Formula	System	Method	Remark	E_sol (α-cristobalite in, m-HfO2 out) [eV per Si]	Change in vacuum-level discontinuity on dopant incorporation (surface near the dopants minus remote surface) [eV]
substrate-free Hf0.5Zr0.5O2 film 6 cation layers thick, cut parallel to the (001) plane of the antipolar Pbca crystal	indexed on a 10.0 × 5.2 × 5.1 Å cell, Hf and Zr in alternate planes, bare, doped with 1 Si for Hf per 53 Å² cell, dopants in the second cation layer	r2SCAN on r2SCAN+rVV10 geometries	not checked against measurements	0.765	0.99